rev-vdW-DF2 gives the (101) surface of Ti2VGe2 (P4/mbm) (6.2 Å film) (remark: doubtful: it includes the strain energy of another functional's geometry) an E_surf of 2.18 J m⁻².